DFT-PBEsol gives rhombohedral Mo1 N3 W2 (space group R32, no. 155) a density of states within about 0.4 eV of the Fermi energy of 0.537 states/eV per atom. DFT-r2SCAN gives hexagonal S2 Sn1 Ta1 (space group P6$_{3}$/mmc, no. 194) (remark: doubtful) a density of states within about 0.4 eV of the Fermi energy of 0.247 states/eV per atom.